[DFT-HSE06] monoclinic Ga2S3 in Cc, +3.38% shear strain between [001] and [010]: calculated smallest direct gap = 2.980 eV, hole mass (harmonic mean over directions) = 0.992 m_e, energy relative to the unstrained cell = 2.406 meV/atom, shear stress = 0.945 GPa; vs experimental value: unstrained Ga2S3 (Cc): band gap 2.8 eV